Relaxed structures from a DFT study of one Cl2 molecule in amorphous GeS2

They can include metastable forms, forms that only their symmetry keeps from distorting, and reference structures, such as a clean host or a free molecule. Many lattices were held, and may come from another functional. Learned potentials proposed many of the starting structures, and made any amorphous part.

A cell of the film with one added Cl2 (2 Cl, 34 Ge and 68 S atoms), relaxed in r2SCAN+rVV10:
104
Lattice="14.6854 0.0583 -0.0755 0.0581 14.6414 -0.42 -0.0757 -0.42 13.9816" pbc="T T T"
Ge 13.596 11.774 -0.204
S 0.358 10.092 0.047
S 7.591 11.129 0.508
Ge 7.594 13.338 0.535
S 9.816 14.095 0.453
S 8.109 6.055 0.553
S 14.563 13.597 0.628
S 11.743 10.994 0.847
Ge 7.453 3.958 0.95
Ge 1.578 7.258 1.123
S 3.051 8.944 1.11
S 9.32 3.022 1.81
S 2.378 5.386 2.05
Ge 10.912 12.661 1.97
S 3.217 12.224 2.053
S 5.63 3.861 2.223
Ge 8.977 0.972 2.534
Ge 7.742 7.004 2.545
S 5.623 7.617 2.49
S 14.615 7.691 2.497
Ge 1.12 12.876 2.462
S 6.959 0.046 2.635
Ge 8.056 10.597 2.636
S 9.191 8.691 2.707
Ge 2.478 10.246 2.832
S 12.233 14.049 3.042
S 0.434 10.977 3.425
Ge 0.755 5.781 3.529
S 9.502 12.026 3.551
S 13.936 4.218 3.709
S 6.257 11.012 3.846
S 0.887 0.201 3.955
S 4.645 14.214 4.08
Ge 6.502 4.336 4.206
S 8.343 5.587 4.164
Ge 5.41 8.979 4.249
Ge 10.529 0.61 4.427
S 3.269 9.348 4.725
S 7.221 2.429 5.145
S 11.538 2.434 5.167
Ge 2.652 0.355 5.286
S 4.883 5.285 5.419
Ge 5.299 1.371 5.637
S 3.362 2.482 5.569
S 1.35 5.959 5.672
Ge 14.288 4.642 5.873
S 6.54 8.524 6.087
S 13.973 8.579 6.21
S 11.85 11.623 6.153
S 9.726 -0.106 6.384
S 10.258 8.292 6.395
S 12.437 5.454 6.793
Ge 6.158 6.441 6.825
Ge 12.207 9.462 6.809
S 2.229 14.129 6.856
S 0.183 2.694 6.968
Ge 11.331 1.301 7.114
S 8.15 5.608 7.391
S 4.84 11.664 7.364
S 13.212 0.166 7.536
S 5.903 0.599 7.621
S 8.666 11.104 7.732
Ge 4.304 13.828 7.673
Ge 12.534 12.818 7.858
Ge 9.6 9.152 8.304
S 3.138 10.937 8.251
S 14.561 12.018 8.491
S 10.532 2.626 8.688
Ge 11.887 4.409 8.694
S 5.324 6.608 8.891
Ge 0.654 3.345 9.037
S 11.657 9.605 9.137
S 2.219 4.946 9.154
Ge 7.512 6.348 9.383
Ge 9.216 12.366 9.444
S 11.075 13.569 9.392
S 7.475 13.759 9.6
S 10.738 5.962 9.712
Ge 12.699 7.354 9.761
S 4.104 14.013 9.902
S 5.104 2.868 10.049
S 8.338 8.34 9.958
S 1.475 1.554 10.08
S 13.604 4.177 10.145
Ge 3.565 11.878 10.256
S 0.559 9.036 10.403
Ge 0.099 11.223 10.651
Ge 3.327 3.97 10.834
S 5.361 10.755 11.012
S 8.017 4.991 11.074
Ge 6.901 12.339 11.211
S 8.913 11.374 11.454
Ge 6.116 4.028 11.644
S 12.945 11.848 11.704
S 1.881 12.088 11.708
Cl 12.625 2.183 11.795
S 1.874 2.58 11.825
S 12.393 7.791 12.086
S 4.39 5.316 12.282
Ge 14.489 8.307 12.306
S 6.304 13.698 12.899
S 1.034 6.437 12.963
Cl 11.751 0.831 13.082
S 6.806 2.464 13.096

A cell of the film with one added Cl2 (2 Cl, 34 Ge and 68 S atoms), relaxed in r2SCAN+rVV10:
104
Lattice="14.6854 0.0583 -0.0755 0.0581 14.6414 -0.42 -0.0757 -0.42 13.9816" pbc="T T T"
Ge 13.604 11.78 -0.24
S 0.34 10.083 0.037
S 9.787 14.157 0.389
S 7.545 11.166 0.485
Ge 7.579 13.378 0.482
S 8.068 6.078 0.59
S 14.588 13.591 0.599
S 11.704 11.03 0.75
Ge 7.369 3.999 1.01
Ge 1.552 7.262 1.145
S 3.03 8.944 1.123
S 9.245 3.077 1.872
Ge 10.884 12.695 1.885
S 2.36 5.39 2.06
S 3.222 12.226 2.071
S 5.576 3.931 2.321
Ge 8.941 0.998 2.511
S 5.606 7.641 2.541
S 14.599 7.693 2.532
Ge 1.123 12.881 2.458
S 6.914 0.085 2.568
Ge 7.727 7.039 2.579
Ge 8.031 10.63 2.61
S 9.176 8.731 2.693
Ge 2.469 10.249 2.845
S 12.216 14.061 2.968
S 0.421 10.989 3.42
Ge 0.745 5.775 3.55
S 9.487 12.071 3.484
S 13.927 4.21 3.718
S 0.887 0.216 3.935
S 6.254 11.042 3.853
S 4.648 14.25 4.089
S 8.331 5.649 4.219
Ge 6.491 4.393 4.282
Ge 5.405 9.013 4.288
Ge 10.512 0.598 4.384
S 3.258 9.37 4.748
S 11.537 2.406 5.138
S 7.217 2.466 5.175
Ge 2.645 0.386 5.278
S 4.871 5.323 5.508
Ge 5.289 1.417 5.641
S 3.345 2.516 5.564
S 1.356 5.921 5.688
Ge 14.282 4.616 5.888
S 6.521 8.573 6.142
S 11.857 11.529 6.097
S 13.981 8.494 6.198
S 9.735 -0.15 6.337
S 10.254 8.215 6.415
S 12.427 5.408 6.809
Ge 12.214 9.379 6.795
S 2.22 14.149 6.846
Ge 6.146 6.493 6.899
S 0.178 2.67 6.98
Ge 11.351 1.244 7.07
S 4.869 11.704 7.3
S 13.235 0.089 7.444
S 8.126 5.62 7.447
S 5.87 0.66 7.638
Ge 4.296 13.854 7.649
S 8.683 11.034 7.743
Ge 12.576 12.736 7.774
S 3.187 10.932 8.185
Ge 9.629 9.086 8.332
S 14.6 11.943 8.429
S 10.555 2.541 8.662
Ge 11.906 4.333 8.705
S 5.33 6.67 8.969
Ge 0.629 3.343 9.052
S 2.17 4.981 9.148
S 11.693 9.544 9.124
S 11.143 13.505 9.323
Ge 9.286 12.309 9.418
Ge 7.51 6.339 9.453
S 7.511 13.706 9.52
S 10.736 5.876 9.728
Ge 12.696 7.254 9.785
S 4.133 13.988 9.885
S 8.406 8.303 10.027
S 1.535 1.573 10.074
S 5.08 2.918 10.071
S 13.57 4.062 10.172
Ge 3.603 11.845 10.203
S 0.542 8.981 10.396
Ge 0.123 11.176 10.601
Ge 3.296 4.035 10.827
S 5.417 10.717 10.929
S 8.001 4.964 11.136
Ge 6.929 12.312 11.183
Cl 8.99 0.81 11.388
S 8.958 11.395 11.459
Ge 6.063 4.067 11.689
S 12.987 11.863 11.658
S 1.919 12.021 11.658
S 1.887 2.605 11.826
S 12.366 7.766 12.094
Cl 10.274 2.108 12.348
S 4.349 5.404 12.261
Ge 14.462 8.285 12.309
S 6.282 13.695 12.821
S 1.004 6.423 12.989
S 6.58 2.507 13.211

A cell of the film with one added Cl2 (2 Cl, 34 Ge and 68 S atoms), relaxed in r2SCAN+rVV10:
104
Lattice="14.6854 0.0583 -0.0755 0.0581 14.6414 -0.42 -0.0757 -0.42 13.9816" pbc="T T T"
Ge 13.562 11.695 -0.181
S 0.351 10.038 0.065
Cl 4.126 0.387 0.316
S 8.11 5.994 0.536
S 7.592 11.092 0.476
Ge 7.656 13.292 0.526
S 9.877 14.032 0.492
S 14.508 13.522 0.658
Ge 7.463 3.894 0.928
S 11.717 10.901 0.872
Ge 1.585 7.194 1.126
S 3.032 8.902 1.134
Cl 2.535 1.149 1.311
S 9.328 2.953 1.807
S 2.4 5.322 2.041
Ge 10.916 12.569 2.017
S 3.147 12.176 2.087
S 5.627 3.776 2.177
S 5.601 7.554 2.45
Ge 7.721 6.946 2.519
S 14.614 7.6 2.497
Ge 1.05 12.813 2.511
S 6.977 -0.019 2.621
Ge 8.997 0.907 2.557
Ge 8.021 10.545 2.618
S 9.159 8.642 2.688
Ge 2.427 10.188 2.862
S 12.235 13.939 3.114
Ge 0.777 5.698 3.526
S 0.379 10.897 3.458
S 9.464 11.957 3.567
S 13.976 4.117 3.703
S 6.2 10.957 3.79
S 4.596 14.187 4.003
S 0.762 0.086 4.095
S 8.327 5.522 4.128
Ge 6.484 4.273 4.165
Ge 5.381 8.915 4.213
Ge 10.537 0.537 4.457
S 3.251 9.279 4.738
S 7.196 2.37 5.114
S 11.546 2.365 5.177
Ge 2.62 0.291 5.291
S 4.871 5.226 5.379
Ge 5.268 1.314 5.593
S 3.326 2.42 5.585
S 1.367 5.879 5.668
Ge 14.308 4.556 5.87
S 6.557 8.46 6.022
S 9.78 14.482 5.994
S 11.916 11.559 6.119
S 14.035 8.505 6.237
S 10.32 8.222 6.344
S 12.44 5.364 6.756
Ge 6.159 6.384 6.775
Ge 12.26 9.399 6.795
S 2.252 14.017 6.853
S 0.196 2.629 6.99
Ge 11.334 1.246 7.134
S 8.151 5.548 7.342
S 4.864 11.58 7.439
S 13.223 0.116 7.545
S 5.91 0.517 7.56
S 8.716 11.034 7.632
Ge 4.324 13.756 7.674
Ge 12.56 12.757 7.838
Ge 9.631 9.083 8.24
S 3.153 10.89 8.335
S 14.568 11.947 8.5
S 10.536 2.584 8.694
Ge 11.917 4.359 8.688
S 5.326 6.557 8.84
Ge 0.634 3.311 9.062
S 11.67 9.548 9.11
S 2.211 4.909 9.161
Ge 7.514 6.303 9.329
Ge 9.227 12.276 9.364
S 11.073 13.492 9.354
S 7.467 13.651 9.504
S 10.758 5.935 9.668
Ge 12.73 7.296 9.744
S 8.318 8.312 9.869
S 4.146 14.002 9.906
S 5.148 2.846 9.998
S 1.501 1.507 10.055
S 13.581 4.094 10.155
Ge 3.549 11.897 10.316
S 0.607 9.018 10.436
Ge 0.095 11.193 10.676
Ge 3.356 3.918 10.801
S 8.035 4.985 11.041
S 5.314 10.775 11.17
Ge 6.937 12.273 11.161
S 8.931 11.278 11.372
Ge 6.144 4 11.608
S 12.919 11.78 11.722
S 1.838 12.142 11.73
S 1.949 2.496 11.809
S 12.415 7.742 12.068
S 4.41 5.263 12.261
Ge 14.509 8.258 12.313
S 6.579 13.776 12.799
S 6.872 2.436 13.041
S 1.054 6.386 12.962

A cell of the film with one added Cl2 (2 Cl, 34 Ge and 68 S atoms), relaxed in r2SCAN+rVV10:
104
Lattice="14.6854 0.0583 -0.0755 0.0581 14.6414 -0.42 -0.0757 -0.42 13.9816" pbc="T T T"
Cl 4.535 12.709 -0.293
Ge 13.618 11.781 -0.149
Cl 3.864 10.814 -0.003
S 0.348 10.071 0.1
S 7.685 11.21 0.37
Ge 7.673 13.42 0.375
S 8.1 6.121 0.545
S 9.883 14.189 0.472
S 11.714 11.035 0.842
S 14.601 13.524 0.813
Ge 7.415 4.037 0.947
Ge 1.349 7.133 1.165
S 2.856 8.764 1.501
S 9.266 3.061 1.813
S 2.187 5.229 1.979
Ge 10.877 12.699 1.978
S 5.583 3.959 2.204
S 6.883 0.074 2.461
Ge 8.902 1.008 2.544
Ge 7.696 7.08 2.523
S 14.349 7.457 2.505
S 5.558 7.626 2.477
Ge 7.955 10.68 2.54
S 9.113 8.791 2.668
S 3.034 12.136 2.709
Ge 0.92 12.777 2.799
S 12.163 14.071 3.117
Ge 2.218 10.118 3.209
Ge 0.62 5.591 3.523
S 9.39 12.094 3.508
S 0.14 10.847 3.682
S 6.1 11.042 3.697
S 13.876 3.991 3.796
S 0.745 0.184 4.147
S 8.323 5.663 4.134
S 4.6 14.302 4.1
Ge 6.477 4.423 4.179
Ge 5.348 8.991 4.243
Ge 10.423 0.613 4.471
S 3.244 9.19 4.973
S 7.189 2.497 5.072
S 11.394 2.451 5.231
Ge 2.602 0.422 5.342
S 4.872 5.349 5.426
S 3.292 2.573 5.518
Ge 5.249 1.493 5.593
S 1.311 5.844 5.624
Ge 14.268 4.53 5.934
S 6.621 8.568 5.994
S 11.941 11.519 6.036
S 14.067 8.463 6.222
S 9.662 -0.143 6.431
S 10.359 8.186 6.357
S 12.433 5.371 6.847
Ge 6.175 6.518 6.797
Ge 12.295 9.377 6.768
S 2.251 14.247 6.946
Ge 11.297 1.245 7.143
S 0.208 2.652 7.101
S 4.889 11.803 7.268
S 13.216 0.105 7.366
S 8.141 5.63 7.372
S 5.872 0.8 7.599
S 8.776 11.035 7.568
Ge 12.611 12.75 7.721
Ge 4.354 13.955 7.667
Ge 9.681 9.102 8.234
S 3.203 11.061 8.167
S 14.6 11.942 8.422
S 10.578 2.529 8.789
Ge 11.909 4.343 8.768
S 5.341 6.731 8.857
S 11.728 9.566 9.08
Ge 0.634 3.393 9.151
S 2.135 5.067 9.222
Ge 9.32 12.32 9.256
S 11.193 13.486 9.285
S 7.604 13.743 9.322
Ge 7.518 6.406 9.356
S 10.747 5.933 9.724
Ge 12.722 7.295 9.786
S 8.409 8.369 9.912
S 4.242 14.089 9.902
S 5.077 3.028 10.039
S 1.567 1.642 10.177
Ge 3.647 11.957 10.187
S 13.563 4.113 10.252
S 0.587 9.047 10.448
Ge 0.128 11.239 10.62
S 5.496 10.825 10.822
Ge 3.314 4.123 10.866
Ge 7.036 12.403 11.004
S 8.012 5.081 11.072
S 9.014 11.382 11.28
Ge 6.095 4.165 11.643
S 1.902 12.201 11.58
S 13.02 11.916 11.745
S 1.948 2.689 11.914
S 12.361 7.839 12.09
S 4.396 5.485 12.284
Ge 14.458 8.336 12.327
S 6.729 13.955 12.598
S 1.007 6.46 12.96
S 6.747 2.579 13.084

A cell of the film with one added Cl2 (2 Cl, 34 Ge and 68 S atoms), relaxed in r2SCAN+rVV10:
104
Lattice="13.7177 0.3392 -0.3942 0.3244 13.7285 0.0822 -0.3886 0.0841 14.7193" pbc="T T T"
S 10.077 8.074 0.088
S 12.802 10.085 0.107
S 13.068 2.565 0.153
S 2.199 10.745 0.21
Ge 4.95 7.489 0.384
S 2.892 6.581 0.62
S 6.859 6.394 0.732
S 10.294 4.483 0.902
Ge 8.674 13.188 0.922
Ge 8.625 3.06 1.218
S 13.029 6.638 1.304
S 9.415 11.188 1.322
S 2.533 0.422 1.374
S 9.921 1.06 1.403
S 4.458 3.469 1.442
Ge 11.89 8.568 1.373
S 6.463 0.374 1.614
S 5.176 9.253 1.726
S 13.281 13.04 2.116
Ge 0.472 1.065 2.286
Ge 3.382 5.223 2.289
S 11.155 3.932 2.674
S 7.598 3.666 3.091
Ge 11.641 13.824 3.27
S 1.634 4.374 3.398
S 9.269 6.835 3.353
S 11.768 9.295 3.481
Ge 0.381 6.196 3.654
S 4.869 6.198 3.656
Ge 6.397 0.226 3.827
Ge 9.413 4.698 3.909
S 1.562 8.033 4.138
S 4.572 1.44 4.16
S 6.198 11.827 4.23
S 10.514 12.154 4.192
S 11.889 1.732 4.596
Ge 11.03 7.493 4.556
S 12.719 6.084 4.975
Ge 3.539 7.422 5.006
S 8.044 1.082 5.075
S 3.916 9.668 5.367
Ge 9.458 13.039 5.943
S 9.648 4.388 6.106
S 6.777 6.846 6.24
S 0.236 12.083 6.249
Ge 12.398 0.442 6.359
Ge 4.654 1.705 6.358
Ge 6.274 11.807 6.441
S 10.162 8.074 6.532
S 2.5 2.177 6.646
S 6.104 3.411 6.76
S 3.287 6.199 6.867
Ge 8.822 6.322 6.92
S 8.398 11.414 7.031
S 4.938 10.081 7.108
Ge 5.355 5.451 7.301
S 10.845 13.694 7.53
S 5.875 13.736 7.611
S 13.33 1.716 7.928
Ge 0.952 11.555 8.3
Ge 1.825 1.045 8.442
S 1.452 9.391 8.409
S 2.808 12.675 8.776
S 13.394 5.048 9.013
S 10.341 3.199 9.127
S 9 6.304 9.161
S 5.309 5.828 9.507
S 11.988 8.463 9.528
S 13.12 11.981 9.533
Cl 7.693 8.765 9.579
S 2.667 2.325 10.035
Cl 6.671 10.51 10.001
Ge -0.004 9.513 10.11
Ge 7.314 5.188 10.227
S 7.121 2.968 10.39
Ge 12.027 3.931 10.379
Ge 13.002 6.706 10.452
S 9.481 13.719 10.469
Ge 9.196 2.197 10.742
S 12.943 2.064 11.171
S 1.283 7.062 11.614
S 11.641 5.59 11.835
Ge 2.287 1.647 12.145
S 0.891 9.028 12.095
S 7.869 6.151 12.181
S 9.692 10.668 12.239
Ge 9.84 12.882 12.506
S 1.637 13.408 12.539
S 4.499 5.168 12.729
S 9.873 2.813 12.766
S 4.308 1.639 13.117
Ge 11.817 1.742 13.1
Ge 11.367 9.02 13.083
S 1.494 3.457 13.223
S 4.353 8.643 13.168
S 11.812 13.257 13.416
S 7.933 13.549 13.474
Ge 6.492 5.193 13.643
Ge 3.569 3.554 13.983
S 4.743 12.262 14.046
S 6.922 3.047 14.161
Ge 8.201 10.041 14.197
Ge 2.604 12.87 14.495
Ge 3.946 10.306 14.612

A cell of the film with one added Cl2 (2 Cl, 34 Ge and 68 S atoms), relaxed in r2SCAN+rVV10:
104
Lattice="13.7177 0.3392 -0.3942 0.3244 13.7285 0.0822 -0.3886 0.0841 14.7193" pbc="T T T"
S 13.072 2.53 0.147
S 10.038 8.087 0.107
S 12.757 10.084 0.056
S 2.176 10.738 0.16
Ge 4.934 7.469 0.403
S 2.881 6.556 0.62
S 6.853 6.401 0.747
S 10.33 4.488 0.916
Ge 8.678 13.225 0.957
Ge 8.64 3.089 1.227
S 13.023 6.65 1.294
S 9.393 11.213 1.348
S 2.515 0.388 1.382
S 9.936 1.077 1.431
S 4.466 3.454 1.433
Ge 11.878 8.578 1.36
S 6.475 0.438 1.64
S 5.125 9.235 1.759
S 13.242 13.015 2.128
Ge 0.438 1.032 2.295
Ge 3.372 5.194 2.289
S 11.176 3.934 2.692
S 7.618 3.689 3.101
Ge 11.614 13.811 3.298
S 1.61 4.36 3.384
S 9.29 6.845 3.35
S 11.785 9.313 3.467
Ge 0.376 6.198 3.645
S 4.856 6.158 3.664
Ge 6.384 0.296 3.854
Ge 9.436 4.714 3.925
S 1.567 8.029 4.13
S 4.577 1.543 4.159
S 6.144 11.907 4.232
S 10.47 12.148 4.22
S 11.87 1.705 4.632
Ge 11.043 7.516 4.556
S 12.726 6.098 4.975
Ge 3.541 7.42 4.996
S 8.042 1.111 5.117
S 4.016 9.659 5.21
Ge 9.42 13.038 5.974
S 9.658 4.405 6.116
S 6.807 6.883 6.239
S 0.223 12.059 6.278
Ge 12.372 0.408 6.39
Ge 4.618 1.776 6.361
Ge 6.186 11.874 6.448
S 10.183 8.095 6.53
S 2.453 2.207 6.631
S 6.081 3.455 6.813
S 3.304 6.271 6.898
Ge 8.845 6.342 6.951
S 8.305 11.419 7.027
S 4.806 10.16 7.057
Ge 5.374 5.519 7.322
S 10.828 13.63 7.568
S 5.82 13.805 7.616
S 13.308 1.697 7.944
Ge 0.97 11.551 8.324
Ge 1.809 1.059 8.429
S 1.511 9.397 8.424
S 2.808 12.701 8.789
S 13.387 4.997 8.985
S 10.355 3.136 9.123
S 9.06 6.314 9.164
S 5.368 5.93 9.52
S 12.04 8.43 9.503
S 13.154 11.944 9.573
Cl 6.332 11.022 9.83
S 2.672 2.343 10.012
Ge 0.047 9.477 10.12
Ge 7.373 5.248 10.213
S 7.12 3.032 10.416
Ge 12.027 3.896 10.373
Ge 13.034 6.661 10.422
S 9.375 13.726 10.485
Ge 9.173 2.203 10.746
S 12.964 2.046 11.181
S 1.334 6.993 11.552
Cl 5.461 11.647 11.644
S 11.667 5.569 11.822
Ge 2.332 1.646 12.118
S 0.943 8.943 12.091
S 7.885 6.216 12.184
S 9.561 10.683 12.259
Ge 9.774 12.894 12.512
S 1.704 13.385 12.486
S 4.516 5.177 12.723
S 9.883 2.814 12.763
S 4.349 1.638 13.095
Ge 11.812 1.718 13.089
Ge 11.26 9.026 13.06
S 1.521 3.43 13.222
S 4.363 8.64 13.188
S 11.774 13.235 13.386
S 7.912 13.61 13.523
Ge 6.515 5.232 13.633
Ge 3.6 3.549 13.97
S 4.766 12.259 14.131
S 6.95 3.089 14.158
Ge 8.135 10.058 14.251
Ge 2.57 12.876 14.48
Ge 3.923 10.275 14.637

A cell of the film with one added Cl2 (2 Cl, 34 Ge and 68 S atoms), relaxed in r2SCAN+rVV10:
104
Lattice="13.7177 0.3392 -0.3942 0.3244 13.7285 0.0822 -0.3886 0.0841 14.7193" pbc="T T T"
S 13.068 2.516 0.139
S 10.04 8.071 0.095
S 12.759 10.074 0.051
S 2.181 10.733 0.199
Ge 4.952 7.487 0.397
S 2.898 6.567 0.62
S 6.863 6.399 0.747
S 10.318 4.463 0.912
Ge 8.652 13.204 0.94
Ge 8.634 3.055 1.222
S 13.02 6.631 1.277
Ge 11.879 8.562 1.347
S 9.37 11.193 1.337
S 2.507 0.393 1.431
S 9.924 1.047 1.416
S 4.479 3.461 1.427
S 6.473 0.455 1.634
S 5.159 9.243 1.752
S 13.237 12.992 2.133
Ge 0.426 1.025 2.303
Ge 3.383 5.197 2.28
S 11.171 3.912 2.686
S 7.615 3.669 3.098
S 9.287 6.829 3.346
Ge 11.603 13.775 3.296
S 1.623 4.352 3.37
S 11.786 9.294 3.455
Ge 0.377 6.182 3.625
S 4.865 6.152 3.665
Ge 6.413 0.313 3.851
Ge 9.432 4.697 3.916
S 1.557 8.021 4.114
S 4.593 1.545 4.17
S 6.206 11.914 4.204
S 10.45 12.117 4.217
Ge 11.048 7.496 4.543
S 11.854 1.676 4.628
S 12.729 6.077 4.958
Ge 3.548 7.444 4.958
S 8.071 1.109 5.123
S 4.027 9.685 5.107
Ge 9.422 13.016 5.981
S 9.645 4.391 6.113
S 6.816 6.911 6.259
S 0.255 12.052 6.281
Ge 12.381 0.387 6.385
Ge 4.615 1.767 6.371
Ge 6.196 11.866 6.418
S 10.195 8.082 6.52
S 2.453 2.197 6.645
S 6.072 3.449 6.872
S 3.323 6.33 6.895
Ge 8.858 6.334 6.946
S 4.745 10.203 6.972
S 8.295 11.425 7.071
Ge 5.376 5.534 7.286
S 10.845 13.591 7.568
S 5.845 13.793 7.603
S 13.299 1.699 7.931
Ge 0.991 11.55 8.334
S 1.544 9.399 8.444
Ge 1.799 1.066 8.455
S 2.813 12.716 8.825
S 13.373 4.999 8.963
S 10.344 3.131 9.112
S 9.068 6.326 9.164
S 5.371 5.885 9.531
S 12.053 8.435 9.494
S 13.167 11.941 9.575
Cl 5.736 8.515 9.79
S 2.638 2.35 10.047
Cl 5.939 10.579 10.028
Ge 0.063 9.476 10.126
Ge 7.418 5.241 10.236
S 7.123 3.033 10.425
Ge 12.021 3.897 10.355
Ge 13.036 6.659 10.411
S 9.375 13.716 10.476
Ge 9.178 2.192 10.742
S 12.961 2.05 11.168
S 1.339 6.984 11.542
S 11.665 5.567 11.807
S 0.949 8.93 12.097
Ge 2.284 1.652 12.16
S 7.902 6.213 12.2
S 9.58 10.668 12.242
Ge 9.778 12.879 12.504
S 1.645 13.41 12.568
S 4.526 5.184 12.721
S 9.882 2.8 12.757
S 4.319 1.642 13.107
Ge 11.815 1.708 13.079
Ge 11.274 9.013 13.052
S 1.51 3.469 13.239
S 4.367 8.654 13.189
S 11.777 13.225 13.373
S 7.897 13.576 13.498
Ge 6.519 5.223 13.642
Ge 3.595 3.563 13.969
S 6.946 3.075 14.149
S 4.742 12.268 14.114
Ge 8.137 10.035 14.231
Ge 2.596 12.869 14.533
Ge 3.935 10.304 14.637

A cell of the film with one added Cl2 (2 Cl, 34 Ge and 68 S atoms), relaxed in r2SCAN+rVV10:
104
Lattice="13.7177 0.3392 -0.3942 0.3244 13.7285 0.0822 -0.3886 0.0841 14.7193" pbc="T T T"
Ge 4.362 10.14 -0.053
S 12.729 10.114 0.043
S 10.026 8.113 0.123
S 2.198 10.604 0.123
S 13.074 2.528 0.169
Ge 4.971 7.424 0.52
S 2.902 6.53 0.677
S 6.876 6.322 0.825
S 10.3 4.516 0.919
Ge 8.622 13.237 0.954
Ge 8.627 3.098 1.245
S 13.021 6.683 1.302
S 9.362 11.233 1.35
S 2.468 0.269 1.432
S 9.901 1.087 1.409
Ge 11.877 8.611 1.369
S 4.42 3.392 1.463
S 6.44 0.456 1.669
S 5.155 9.212 1.83
S 13.162 13.008 2.166
Ge 0.421 0.993 2.314
Ge 3.351 5.144 2.329
S 11.165 3.976 2.69
S 7.622 3.685 3.134
Ge 11.526 13.829 3.302
S 1.566 4.347 3.415
S 9.274 6.88 3.366
S 11.776 9.351 3.475
S 4.843 6.094 3.714
Ge 0.369 6.21 3.656
Ge 6.364 0.31 3.884
Ge 9.429 4.746 3.936
S 1.581 8.028 4.136
S 4.535 1.524 4.202
S 10.361 12.174 4.226
S 6.159 11.909 4.261
S 11.75 1.759 4.614
Ge 11.032 7.553 4.565
S 12.712 6.133 4.987
Ge 3.546 7.409 5.013
S 7.999 1.138 5.166
S 4.041 9.648 5.216
S 13.84 12.482 5.715
Ge 9.372 13.06 6.018
S 9.656 4.444 6.132
Ge 12.315 0.466 6.348
S 6.801 6.911 6.271
Ge 4.608 1.811 6.396
S 10.179 8.135 6.545
Ge 6.164 11.883 6.475
S 2.466 2.33 6.686
S 6.088 3.483 6.816
S 3.305 6.296 6.936
Ge 8.845 6.379 6.974
S 4.809 10.145 7.074
S 8.268 11.462 7.122
Ge 5.375 5.539 7.355
S 10.815 13.652 7.58
S 5.799 13.82 7.644
S 13.288 1.7 7.925
S 1.351 9.366 8.002
Ge 0.936 11.554 8.094
Ge 1.786 1.053 8.384
S 2.798 12.681 8.512
S 13.458 4.937 8.944
S 10.376 3.196 9.144
S 9.054 6.361 9.192
S 12.12 8.398 9.536
S 13.239 11.897 9.452
S 5.365 5.948 9.554
Ge 0.135 9.432 9.872
S 2.69 2.222 10.036
Ge 7.376 5.28 10.244
Cl 5.479 11.12 10.266
S 7.14 3.057 10.419
Ge 12.094 3.884 10.372
Ge 13.186 6.626 10.363
S 9.413 13.765 10.501
Cl 3.698 10.216 10.738
Ge 9.195 2.248 10.761
S 12.962 2.001 11.182
S 1.569 6.936 11.28
S 1.329 8.936 11.716
S 11.844 5.582 11.823
Ge 2.317 1.567 12.157
S 7.883 6.217 12.23
S 9.53 10.711 12.264
Ge 9.76 12.921 12.533
S 1.673 13.325 12.542
S 9.908 2.861 12.773
S 4.515 5.141 12.757
S 4.336 1.584 13.134
Ge 11.815 1.728 13.107
Ge 11.21 9.044 13.07
S 1.522 3.391 13.214
S 4.449 8.532 13.282
S 11.75 13.251 13.426
S 7.87 13.61 13.512
Ge 6.508 5.212 13.672
Ge 3.592 3.505 13.987
S 6.948 3.068 14.175
S 4.756 12.201 14.158
Ge 8.106 10.075 14.262
Ge 2.585 12.762 14.518

A cell of the film with one added Cl2 (2 Cl, 34 Ge and 68 S atoms), relaxed in r2SCAN+rVV10:
104
Lattice="13.7177 0.3392 -0.3942 0.3244 13.7285 0.0822 -0.3886 0.0841 14.7193" pbc="T T T"
S 13.146 2.474 0.076
S 12.7 10.213 0.146
S 2.205 10.7 0.246
Ge 5.014 7.509 0.28
S 10.044 8.129 0.302
S 2.958 6.608 0.518
S 6.903 6.416 0.67
S 10.48 4.492 0.896
Ge 8.646 13.266 1.009
Ge 8.748 3.135 1.211
S 4.466 3.457 1.305
S 9.979 1.077 1.413
S 13.119 6.791 1.361
S 9.293 11.235 1.44
S 2.536 0.371 1.524
Ge 11.918 8.687 1.482
S 6.504 0.654 1.617
S 5.282 9.251 1.637
Ge 3.454 5.229 2.167
S 13.275 13.038 2.171
Ge 0.445 1.07 2.325
S 11.359 3.902 2.646
S 7.79 3.774 3.104
Ge 11.625 13.832 3.304
S 1.734 4.488 3.376
S 9.502 6.828 3.417
S 5.022 6.131 3.482
S 11.883 9.397 3.595
Ge 0.569 6.37 3.658
Ge 6.353 0.57 3.831
Ge 9.671 4.686 3.934
S 1.847 8.2 3.964
S 5.857 12.261 4.081
S 4.744 2.07 4.183
S 10.418 12.196 4.182
Ge 11.224 7.543 4.64
S 11.888 1.664 4.702
Ge 3.837 7.53 4.742
S 5.161 9.344 4.829
S 12.989 6.223 5.024
S 8.022 1.2 5.173
S 13.787 12.241 5.926
Ge 9.333 13.054 5.923
S 7.055 6.48 6.017
S 9.983 4.301 6.103
Ge 6.039 11.99 6.264
S 2.25 1.64 6.42
Ge 4.485 1.8 6.366
Ge 12.608 14.027 6.523
S 10.338 7.998 6.629
S 4.822 10.154 6.736
S 3.567 6.702 6.769
S 8.136 11.383 6.771
Ge 9.055 6.176 6.955
Ge 5.448 5.604 7.315
S 5.523 3.356 7.605
S 10.709 13.541 7.579
S 5.714 13.791 7.568
Cl 1.992 4.139 7.817
S 13.243 1.491 8.055
Ge 1.738 0.791 8.444
Ge 0.796 11.361 8.362
S 1.195 9.178 8.508
S 2.689 12.412 8.825
S 12.868 5.103 8.953
S 10.204 2.944 9.161
S 9.225 6.198 9.166
Cl 2.153 5.554 9.291
S 5.623 6.252 9.453
S 13.028 11.907 9.646
S 11.725 8.482 9.792
Ge 13.534 9.764 9.865
S 2.813 1.978 9.978
Ge 7.468 5.286 10.223
Ge 11.789 3.853 10.418
S 9.194 13.631 10.539
S 7.04 3.098 10.587
Ge 12.716 6.639 10.556
Ge 9.035 2.099 10.822
S 12.952 2.098 11.153
S 1.04 6.92 11.761
S 11.471 5.443 11.972
Ge 2.332 1.547 12.127
S 7.949 6.286 12.175
S 0.758 8.907 12.216
S 9.535 10.615 12.339
S 4.593 5.185 12.613
Ge 9.737 12.827 12.552
S 1.583 13.391 12.663
S 9.866 2.679 12.804
S 4.367 1.619 13.068
Ge 11.843 1.642 13.052
S 1.559 3.445 13.066
S 4.377 8.708 13.091
Ge 11.252 9.026 13.21
S 11.79 13.159 13.303
Ge 6.576 5.246 13.571
S 7.89 13.574 13.564
Ge 3.629 3.575 13.836
S 4.726 12.321 14.143
S 7.019 3.128 14.161
Ge 8.103 10.022 14.361
Ge 3.955 10.326 14.587
Ge 2.574 12.863 14.615
